{"formula": "Co₁₂NbTaTi₂", "sg": "P4/mmm, No. 123", "case": "+1.6% uniaxial strain along [100]", "xc": "DFT (r2SCAN)", "calculated band gap [eV]": 0.00}
{"formula": "MgRu₂Ta", "sg": "P4/mmm, No. 123", "xc": "HISS+SOC", "volume [Å³/atom]": 15.1}